Computed values

Formula  Space group  Functional  Remark  Magnetic moment per atom [Bohr magnetons per atom]
V2SiO5  P-1  r2SCAN meta-GGA  the magnetic order is undecided  0.0
SrPb7Ti8O24  Pm-3m  HSE06 hybrid DFT  -  0.0
Ca2Au2Bi  Cmmm  r2SCAN+rVV10  -  0.0
KLiBi2S4  Cmcm  r2SCAN+rVV10  -  0.0
Sc2InN  Cmcm  r2SCAN meta-GGA  the magnetic order is undecided  0.1
Ti3W2MoB4  Amm2  r2SCAN meta-GGA  -  0.0
YZr5N4  C2/m  r2SCAN meta-GGA  -  0.0
Cu2AlS3  Cc  r2SCAN+rVV10  -  0.0
Na5TlF8  Immm  r2SCAN+rVV10  -  0.0
CrP2O7  P21  r2SCAN+rVV10  -  0.2
BaPd3Sn  Imma  r2SCAN meta-GGA  -  0.0
ZnNi4O5  C2/m  r2SCAN meta-GGA  -  0.0
zirconium digermanide  Cmcm  r2SCAN meta-GGA  -  0.0
TiPd5Si  P4/mmm  r2SCAN+rVV10  the magnetic order is undecided  0.0
AgSn2Sb3  Immm  r2SCAN meta-GGA  -  0.0
Ni3Zn  Pm-3m  r2SCAN+rVV10  -  0.4
MoRu3P2  Pmn21  r2SCAN meta-GGA  -  0.0
Ag16BiGa7B8S32  I-4  r2SCANh  -  0.0
Bi8Al16PoSe31  P1  HSEsol  -  0.0
TlZrTe2  P-3m1  r2SCAN+rVV10  -  0.0
Rb3Nb(O2)4  I-42m  r2SCAN meta-GGA  -  0.0
CsCl-type ScAg  -  DFT (PBEsol)  -  0.0
BaGa2As2  P21/c  r2SCAN+rVV10  -  0.0
Pd23HgSb12Te12  R3  r2SCAN meta-GGA  -  0.0